Task: estimate the transition-state theory with Eckart tunneling on PBE0-D3(BJ)//ωB97X-D3(BJ) result for the gas-phase reaction CoCp(CO) + Si(NH2)4 → CoH(NHSi(NH2)3)Cp(CO) (second reactant: a molecular model of an amino group; surface modeled: silicon nitride) (remark: not checked against measurements; needs a change of spin, so may be far slower).
Answer: singlet-channel log₁₀[k<sub>∞</sub>(100 °C)/(cm³ molecule⁻¹ s⁻¹)] -29.4, singlet-channel log₁₀[k<sub>∞</sub>(200 °C)/(cm³ molecule⁻¹ s⁻¹)] -26.6, singlet-channel log₁₀[k<sub>∞</sub>(300 °C)/(cm³ molecule⁻¹ s⁻¹)] -24.7 and singlet-channel log₁₀[k<sub>∞</sub>(400 °C)/(cm³ molecule⁻¹ s⁻¹)] -23.4

Q: What does DFT-r2SCAN give for a defect pair of a carbon atom occupying a silicon lattice site and an aluminum atom occupying a silicon lattice site in β-trisilicon tetranitride (q = -1)?
A: The mean Bader charge on 2 Si atoms at 3.2 Å from the defect centre is 3.07 e, the mean Bader charge on 2 Si atoms at 3.3 Å from the defect centre is 3.09 e, the mean Bader charge on 2 Si atoms at 3.6 Å from the defect centre is 3.08 e, the Bader effective charge of an individual Si atom at a distance of 4.2 Å from the defect center is 3.08 e and the mean Bader charge on 2 Si atoms at 4.3 Å from the defect centre is 3.07 e.

Task: estimate the BEEF-vdW on rescaled rev-vdW-DF2 geometries result for the Zn_Cu defect 2.5 Å below the Cu(110) surface (remark: the same calculation in rev-vdW-DF2 missed its lab check on pure metals).
Answer: substitution energy E<sub>sub</sub> (Zn on the Cu site, elemental solid reference states) -0.23 eV and segregation energy E<sub>seg</sub> with respect to the same type of site at a depth of 3.7 Å (negative if this site is favoured) -0.03 eV

Task: estimate the B2GP-PLYP-D3(BJ)//ωB97X-D3(BJ) result for the gas-phase dissociative ionization e⁻ + MnI(CO) → MnI + CO⁺ + 2 e⁻ (remark: not checked against measurements; spin-contaminated).
Answer: thermochemical threshold E<sub>th</sub>(0 K) 14.33 eV

Task: estimate the DFT-r2SCAN result for La2Rh2In (P4/mbm) (r2SCAN structure).
Answer: ρ₀λ product along a (constant mean free path approximation) 31.1 ×10⁻¹⁶ Ω m², (ρ₀λ)_c, constant mean free path 16.5 ×10⁻¹⁶ Ω m² and resistivity-mean free path product ρλ in the constant-λ approximation (from the orientationally averaged conductivity) 24.0 ×10⁻¹⁶ Ω m²

Task: estimate the PBEsol on HSE06 geometries result for a substitutional scandium atom in diamond cubic elemental silicon (charge 0, spin 1/2, about Cs symmetry, nucleus: Si with 4 Si at 2.32 to 2.36 Å, 2.32 Å from the atom with the most spin, mean of 2 alike) (remark: sensitive to the k-mesh).
Answer: ∫(ρ↑ − ρ↓) dV over the atom's Voronoi cell 0.018 electrons

Q: What does rev-vdW-DF2 give for an adlayer of atomic Si on Si-terminated hexagonal MoSi2(10-11) (supercell area of 1.07 nm²) (remark: not checked against measurements; at best metastable in rev-vdW-DF2)?
A: The average formation energy per adsorbate at a coverage of 16.9 nm⁻², relative to gas-phase SiH<sub>4</sub> and H<sub>2</sub> is -0.06 eV.

Task: estimate the r2SCAN on r2SCAN+rVV10 geometries result for the reaction Si-O + HCl → Si-Cl + H-O of one molecule with one Si-O bond in amorphous SiO<sub>2</sub> with one OH group per six Si atoms (Si<sub>36</sub>O<sub>75</sub>H<sub>6</sub> model) (for one 1.64 Å Si–O bond chosen for its low-energy transition state, attacked Si coordinated by 4 O, leaving O by 2 Si, Si–O–Si angle 125°) (remark: barely checked against measurements; the glass is a bond-switching model; probably about 0.2 eV too low, to judge by coupled cluster on molecules; the highest of 2 saddles; a higher saddle may lie on the way).
Answer: energy of the activated complex relative to the free gas and the bare glass 0.89 eV and ΔE‡ relative to the molecule's lowest minimum beside the bond 1.08 eV

Q: What does DFT-r2SCAN give for a suspended (100)-oriented film, 1.85 nm in thickness, of cubic elemental silver (Ag) (Fm-3m) (9 monolayers) (remark: not checked against measurements)?
A: The energy per atom relative to the bulk crystal at 0 K is 0.117 eV/atom and the excess energy per unit nominal surface area at 0 K is 1.00 J/m².

Q: What does harmonic transition-state theory on r2SCAN+rVV10//rev-vdW-DF2 give for the surface reaction CH<sub>3</sub>OH_ads → CH<sub>3</sub>O_ads + H_ads on single-crystal Mo(110) (remark: the same calculation in rev-vdW-DF2 missed its lab check on barriers)?
A: The log10 k<sub>f</sub>(200 °C) in s⁻¹ is 11.5, the log10 k<sub>f</sub>(300 °C) in s⁻¹ is 11.7, the log10 k<sub>f</sub>(400 °C) in s⁻¹ is 11.8, the 300 °C reverse rate constant per site at unit coverages, log10(k/s⁻¹) is -3.1 and the log10 of the reaction probability per gas-surface collision at 300 °C is 0.0.

Task: estimate the DFT-PBEsol result for rhombohedral lithium metatantalate (LiTaO<sub>3</sub>) (R3c) (LiNbO<sub>3</sub> structure, sheared on the (11-20) plane in the [1-100] direction, all other stresses zero).
Answer: shear component of the Cauchy stress at an imposed shear strain of 1.4% 1.25 GPa, shear component of the Cauchy stress at an imposed shear strain of 3.5% 3.09 GPa, shear component of the Cauchy stress at an imposed shear strain of 7% 5.99 GPa, shear component of the Cauchy stress at an imposed shear strain of 10.5% 8.54 GPa and shear component of the Cauchy stress at an imposed shear strain of 14% 10.5 GPa

Q: What does RPBE//rev-vdW-DF2 give for the dissociation of adsorbed cyclo[CH(SiCl)CHCHCHCH] into adsorbed Cp and SiCl on the Ni-terminated (100) surface of δ-Ni<sub>2</sub>Si (lattice parameters b < a < c)?
A: The activation barrier relative to the adsorbed reactant is 0.61 eV.

Q: What does HISS give for N on O's site in amorphous InGaZnO4 of low density (5.24 g/cm³) (at an O site originally bonded to Zn at 2.00 Å, In at 2.04 Å, In at 2.05 Å) (remark: a learned potential made the glass; not checked against measurements, and a related check on crystals missed; one site in one model)?
A: The ΔE for filling V_O with ½N<sub>2</sub> (q = 0 → -1, E<sub>F</sub> = E<sub>CBM</sub>, negative if favorable) is 0.33 eV and the ΔE for filling V_O with ½N<sub>2</sub> (q = +2 → -1, E<sub>F</sub> = E<sub>CBM</sub>, negative if favorable) is -0.54 eV.

Task: estimate the r2SCAN-D4//ωB97X-D3(BJ) result for gaseous Mo(NCMe) (name: (acetonitrile)molybdenum) (remark: not checked against measurements; an electronic state is unsure).
Answer: vertical ionization potential 7.23 eV

Task: estimate the r2SCAN ΔSCF on HSE06 geometries result for an O atom (bonded to 1 Ga at 1.91 Å, 1 Hf at 2.09 Å and 2 In at 2.16 to 2.33 Å; 2.2 Å from the defect's centre; 1.1 Å into the amorphous In3GaZn2O8 from the interface) at an O vacancy (charge +2; 1.6 Å into the amorphous In3GaZn2O8 from the interface) in a stack of amorphous HfO<sub>2</sub> film on amorphous In<sub>3</sub>GaZn<sub>2</sub>O<sub>8</sub> (remark: atoms' shifts narrowly missed their lab check; one small model of the interface; includes a wider rearrangement of the stack).
Answer: ΔBE (O 1s, same atom, with defect minus without) 0.91 eV

Task: estimate the transition-state theory on r2SCAN+rVV10 result for the reaction [C5H7O2]* + Zr(NMe2)4 → NMe2* + [C5H7O2]Zr(NMe2)3* (Zr(NMe2)4 = tetrakis(dimethylamido)zirconium) at a full inhibitor layer of acetylacetone (enol) (bound by Hacac → C5H7O2* + ½ H2; 3.4 per nm²) on pristine (100) surface of TiN (cell footprint 1.78 nm², gas pressure set to 10 Pa) (remark: not checked against measurements; from a constrained structure, not a true saddle; its electronic state is in doubt; the final products' energy is unknown; with estimated vibrations).
Answer: lg(r<sub>net</sub> / s⁻¹) per site, competing pathways excluded, T = 150 °C -45.2, lg(r<sub>net</sub> / s⁻¹) per site, competing pathways excluded, T = 250 °C -38.1 and lg(r<sub>net</sub> / s⁻¹) per site, competing pathways excluded, T = 350 °C -33.2